When Ga2BN2As (Imm2) is calculated with AFQMC, the E_coh is 4.475 eV/atom.

When AsSCl (P3m1) is calculated with AFQMC, the E_coh is 2.783 eV/atom.

We ran AFQMC on AsSBr (P21/m) and found that its E_coh is 2.747 eV/atom.

We ran AFQMC on ZnGeP2 (C2) and found that its E_coh is 3.330 eV/atom.